- YSr3O4 [I4/mmm, No. 139], (001) surface: r2SCAN surface energy 0.39 J/m2
- Mo3C2 [R-3m, No. 166]: r2SCAN density 8.88 g/cm³, cohesive energy 6.39 eV/atom, states at Fermi level 0.558 per eV per atom
- Ca3V2O8 [C2/c]: r2SCAN+U density 3.50 g/cm³, energy above competing phases -7 meV/atom [observed: Ca3V2O8 (R3c): density = 3.177 g/cm³ (X-ray density)]
- MgK2Sb [P4/nmm, No. 129]: r2SCAN, for the best-conducting or the mean polarisation energy of the lowest plasmon for the best-conducting or the mean polarisation 1.15 eV
- InSBr [Pmmn, No. 59]: HSE06 computed band gap 2.78 eV
- CrVO4H2 [Pmn21, No. 31]: Boltzmann equation in r2SCAN+rVV10 (remark: without scattering by spins) ratio of the best direction's lattice thermal conductivity to the worst's at 300 K by the Boltzmann equation in r2SCAN 1.73, lattice thermal conductivity in r2SCAN with dispersion forces at 300 K in the worst direction 11.64 W/(m K), mean lattice thermal conductivity at 300 K by the Boltzmann equation in r2SCAN 15.30 W/(m K)
- Pa2SrO6 [P-3m1, No. 164]: Boltzmann equation in r2SCAN share of the lattice thermal conductivity that is tunnelling between modes at 300 K by the Boltzmann equation in r2SCAN 6.45 %, ratio of the best direction's lattice thermal conductivity to the worst's at 300 K by the Boltzmann equation in r2SCAN 1.56, lattice thermal conductivity in its worst direction at 300 K by the Boltzmann equation in r2SCAN 5.28 W/(m K), mean width of the phonons, as a share of their frequency, at 300 K by the Boltzmann equation in r2SCAN 2.25 %, mean lattice thermal conductivity in r2SCAN at 300 K 7.2 W/(m K)
- HgAsP [P41212, No. 92], temperature: 600, bands: hse06, carriers: electrons, doping: 19: perturbation theory (r2SCAN) electronic permittivity, as AMSET was given it 13.3
- SnGeSiO6 [P312, No. 149]: TASK computed excess of the least direct gap over the band gap in TASK 0.10 eV
- RbLi2I3 [Pmn21]: HSE06 computed band gap 4.61 eV
- Bi2SrSe4 [R-3m, No. 166]: r2SCAN+rVV10 magnetic moment 0.00 μB/atom
- Bi3SbS6 [R-3m, No. 166]: r2SCAN+rVV10 shear modulus 21 GPa, Young's modulus 54 GPa
- Ta4Cu2O11 [C2/c, No. 15]: r2SCAN+U shear modulus 49 GPa, Young's modulus 136 GPa
- Hf2Cu3LiO6 [C2/m, No. 12]: r2SCAN+U with the gap of HSE06, with independent particles film's extinction coefficient k at 193 nm 0.94, film's refractive index n at 193 nm 1.94
- Sr2RuC18H18Br6 [P-3]: r2SCAN+rVV10 density 3.03 g/cm³, energy above competing phases 68 meV/atom, cohesive energy 4.86 eV/atom
- Fe2CdO4 [Fd-3m, No. 227], temperature: 300, grain: 50: Boltzmann equation in PET-OMat, on a structure that the potential relaxed and DFT didn't share of the lattice thermal conductivity that is tunnelling between modes at 300 K by the Boltzmann equation in a learned potential 6.32 %, share of the heat-carrying phonons' scattering that is by four-phonon collisions at 300 K by the Boltzmann equation in a learned potential 4.3 %, free path beyond which half of the heat is carried at 300 K by the Boltzmann equation in a learned potential 59.8 nm, lattice thermal conductivity along a at 300 K by the Boltzmann equation in a learned potential 9.51 W/(m K), lattice thermal conductivity along b at 300 K by the Boltzmann equation in a learned potential 9.51 W/(m K), lattice thermal conductivity along c at 300 K by the Boltzmann equation in a learned potential 9.51 W/(m K)
- SbTe2 [P-3m1, No. 164]: rev-vdW-DF2 magnetic moment 0.00 μB/atom
- ZnCoSe2 [P-4m2], temperature: 300: Boltzmann equation in r2SCAN mean width of the phonons, as a share of their frequency, at 300 K by the Boltzmann equation in r2SCAN 0.70 %, share of the lattice thermal conductivity that is tunnelling between modes at 300 K by the Boltzmann equation in r2SCAN 0.27 %
- Si3P3H [Pnma]: r2SCAN shear modulus 22 GPa, Young's modulus 42 GPa
- ZnAl2S4 [I-4]: r2SCAN shear modulus 32 GPa, Young's modulus 79 GPa
- Ga11CoSc3 [P4/mmm, No. 123], spin-orbit: if heavy: r2SCAN phonon-limited resistivity at 300 K along the best direction 14.82 μΩ cm, ratio of the highest to the lowest resistivity by direction 3.38, phonon-limited resistivity at 77 K by Ziman's formula in r2SCAN, with any correction for spin-orbit coupling 2.88 μΩ cm, rise of the phonon-limited resistivity with temperature at 300 K in r2SCAN, with any correction for spin-orbit coupling 0.366 % per K, Drude lifetime of the electrons at 300 K in r2SCAN, with any correction for spin-orbit coupling 10.5 fs, plasma energy in r2SCAN, with any correction for spin-orbit coupling 4.90 eV
- Ir3Ba4LiN6 [Im-3m, No. 229]: HSE06 highest vibration at Γ, without the longitudinal shift, in HSE06 1025 cm⁻¹, strength of the strongest infrared line in HSE06 4831 km/mol per formula unit, strength per volume of all the infrared lines in HSE06 32.86 km/mol per Å³, share of the strongest infrared line in the strength of all, in HSE06 52 %, frequency of the strongest infrared line in HSE06 855 cm⁻¹
- MnCo4 [I4/mmm]: r2SCAN shear modulus 107 GPa, Young's modulus 267 GPa
- Ti2N2F [I4/mmm, No. 139], double counting: fixed, bands: r2scan, kelvin: 600, wavelength: 633: r2SCAN+DMFT at 600 K with no U on the anions and a fixed double counting, paramagnetic, from the conductivity under 0.5 eV plasma energy of the conductivity under 0.5 eV by DMFT 3.99 eV
- CuY3Ag2Te6 [P31m, No. 157], temperature: 300: Boltzmann equation in PET-MAD, on a structure that the potential relaxed and DFT didn't mean lattice thermal conductivity at 300 K by the Boltzmann equation in a learned potential 1.22 W/(m K), lattice thermal conductivity in its best direction at 300 K by the Boltzmann equation in a learned potential 1.42 W/(m K), lattice thermal conductivity in its worst direction at 300 K by the Boltzmann equation in a learned potential 0.82 W/(m K), ratio of the best direction's lattice thermal conductivity to the worst's at 300 K by the Boltzmann equation in a learned potential 1.73, mean lattice thermal conductivity with one isotope of each element at 300 K by the Boltzmann equation in a learned potential 1.22 W/(m K), mean width of the phonons, as a share of their frequency, at 300 K by the Boltzmann equation in a learned potential 3.79 %
- Cu2OF2 [Fddd, No. 70]: HSE06 formation energy -1.39 eV/atom
- HfTiO4 [I41/a]: MPB, on r2SCAN with the gap of HSE06 shortest wavelength at which a waveguide's dispersion is anomalous 549 nm
- Re6OsPt [P-6m2]: r2SCAN magnetic moment 0.00 μB/atom
- tetragonal CeC2: r2SCAN computed band gap 0.00 eV [observed: band gap = 0 eV (CaC2 type, metallic, no gap)]
- MoInO2 [R-3m, No. 166]: r2SCAN+U magnetic moment 0.00 μB/atom
- CrTaB2 [Amm2, No. 38], spin-orbit: if heavy: the bands' velocities (r2SCAN, with PBEsol's spin-orbit correction) plasma energy in r2SCAN, with any correction for spin-orbit coupling 4.82 eV
- AlSbO4 [Cmm2, No. 35]: HSE06 computed least direct gap 1.35 eV, density 5.79 g/cm³, energy above competing phases 24 meV/atom